According to HSE06+D3, C3H3BrO2 (Cmc21) (at a pressure of 4 GPa) has an absorption edge at α = 10 μm⁻¹ of 3.923 eV, a reflectivity at 589 nm of 10.07 %, a n at 589 nm of 1.930, an optical extinction coefficient at a wavelength of 589 nm of 0.000, a n at 193 nm of 2.112 and an optical extinction coefficient at a wavelength of 193 nm of 0.274. According to HSE06 hybrid DFT, Sn3CuAgCo7 (Imm2) has a magnetic moment per atom of 1.10 μB/atom.